Computed values

Formula	Symmetry	Case	Functional	Result
Fe$_{3}$Pt$_{3}$Pd$_{2}$Ni$_{4}$	Pmm2, No. 25	-	WC	density of states within about 0.4 eV of the Fermi level 0.964 states/eV per atom; spin polarisation near the Fermi level -50.26 %; largest spin moment on one atom 3.143 μB
ZrTiTaN$_{3}$	P3m1, No. 156	$\mathrm{Hf_{Ta}}$ defect, 1 in every 4 substituted	LDA	density of states within about 0.4 eV of the Fermi level 0.371 states/eV per atom
LiMg$_{2}$Pt	Fm$\bar{3}$m, No. 225	$\mathrm{Va_{Li}}^{×}$ defect, supercell of 32 atoms	r2SCAN+rVV10	density of states within about 0.4 eV of the Fermi level 0.330 states/eV per atom
NiZnAs$_{2}$Te$_{2}$	Pmn2$_{1}$, No. 31	-	PBEsol	density of states within about 0.4 eV of the Fermi level 0.262 states/eV per atom; shear modulus (Hill average) 17.97 GPa; Young's modulus (Hill average) 48.51 GPa; Poisson's ratio (Hill average) 0.350; longitudinal speed of sound in a polycrystal 3.602 km/s; transverse speed of sound in a polycrystal 1.732 km/s
TaNb2V3N6	P-6m2	C substituting for N (next to 3 Nb and 3 Ta), 5.56% C	revPBE	density of states within about 0.4 eV of the Fermi level 0.252 states/eV per atom
AuTl$_{2}$	I4/mcm, No. 140	$\mathrm{Pb_{Tl}}$ defect, 25% Pb doping	PBEsol	density of states within about 0.4 eV of the Fermi level 0.432 states/eV per atom
Si$_{3}$CGe$_{2}$	I$\bar{4}$m2, No. 119	$\mathrm{N_{C}}$ defect, 1 in every 5 substituted	GFN1-xTB (tight binding)	density of states within about 0.4 eV of the Fermi level 0.188 states/eV per atom
Cu$_{2}$NF	P$\bar{4}$m2, No. 115	-	PBEsol	density of states within about 0.4 eV of the Fermi level 0.354 states/eV per atom; shear modulus (Hill average) 17.91 GPa; Young's modulus (Hill average) 51.14 GPa; elastic constant C11 158.2 GPa; elastic constant C12 63.21 GPa; elastic constant C13 104.5 GPa
Hf$_{2}$CN	R$\bar{3}$m, No. 166	$\mathrm{O_{N}}$ defect, 1 in every 7 substituted	r²SCAN	density of states within about 0.4 eV of the Fermi level 0.217 states/eV per atom
NbW2S6	-	neutral S vacancy (next to 1 Nb and 2 W) in a sheet, 27-atom cell	r²SCAN	density of states within about 0.4 eV of the Fermi level 0.236 states/eV per atom
L11 PtCu	R$\bar{3}$m, No. 166	-	PBEsol	density of states within about 0.4 eV of the Fermi level 0.504 states/eV per atom
Ta3NbC4	Pm-3m	-	PBE	density of states within about 0.4 eV of the Fermi level 0.333 states/eV per atom; highest zone-centre vibration of the computed cell 598.4 cm⁻¹; energy of mixing from TaC and NbC in the Fm-3m structure -1.595 meV/atom